First-principles data

DFT-r2SCAN gives TaHf2Mo3Al2 (C2, no. 5) (on the lattice of TaNb2Mo3Al2) a mean distance to the nearest neighbour of 2.580 Å and a mean distance from the Hf site to its 14 nearest neighbours of 2.951 Å.
DFT-r2SCAN gives InAl4P5 (R3m) (on the lattice of InGa4P5) a mean distance to the nearest neighbour of 2.376 Å and a mean distance from the Al site to its 4 nearest neighbours of 2.380 Å.
DFT-r2SCAN gives Lu3NbO7 (Cmcm) (on the lattice of La3NbO7) a mean distance to the nearest neighbour of 2.152 Å and a mean distance from the Lu site to its first shell of neighbours of 2.495 Å.
DFT-r2SCAN gives MnRhPtGa (F-43m, no. 216) (on the lattice of MnRhPtAl) a mean distance to the nearest neighbour of 2.635 Å and a mean distance from the Ga site to its 8 nearest neighbours of 2.635 Å.
DFT-r2SCAN predicts that Ga7As3Sb4 (R3m, no. 160) (on the lattice of In7As3Sb4) has a mean distance to the nearest neighbour of 2.703 Å and a mean distance from the Ga site to its 4 nearest neighbours of 2.759 Å.
DFT-r2SCAN gives BaSrHf2O6 (R3) (+1.5% shear strain between [0001] and [11-20]) a mean distance to the nearest neighbour of 2.148 Å, a shortest distance from Sr to its first shell of neighbours of 2.444 Å and a longest distance from Sr to its first shell of neighbours of 2.631 Å.
rVV10 predicts that Ti3S3Se2Te (P3m1, no. 156) (on the lattice of Mo3S3Se2Te) has a mean distance to the nearest neighbour of 2.513 Å and a mean distance from the Ti site to its 6 nearest neighbours of 2.540 Å.
DFT-r2SCAN predicts that MgRhZn (Imma, no. 74) (on the lattice of MgAgZn) has a mean distance to the nearest neighbour of 2.742 Å and a mean distance from the Rh site to its 12 nearest neighbours of 2.866 Å.
DFT-r2SCAN gives Sr2NF (strontium nitride fluoride) (R-3m, no. 166) (on the lattice of Ba2NF) a mean distance to the nearest neighbour of 2.771 Å and a mean distance from the Sr site to its 6 nearest neighbours of 2.850 Å.
DFT-r2SCAN gives RbAg2AuS2 (C2/m) (+1.6% biaxial strain in the (010) plane, other dimensions held) a mean distance to the nearest neighbour of 2.568 Å, a shortest distance from Rb to its first shell of neighbours of 3.599 Å and a longest distance from Rb to its first shell of neighbours of 4.224 Å.
DFT-PBEsol predicts that LaYCu4 (F-43m, no. 216) (on the lattice of LaYRu4) has a mean distance to the nearest neighbour of 2.794 Å and a mean distance from the Cu site to its 6 nearest neighbours of 2.664 Å.
DFT-r2SCAN predicts that ordered In0.5Al0.5N (P3m1, no. 156) (+1.5% uniaxial strain along [0001], other dimensions held) has a mean distance to the nearest neighbour of 1.982 Å, a shortest distance from In to its first shell of neighbours of 2.104 Å and a longest distance from In to its first shell of neighbours of 2.216 Å.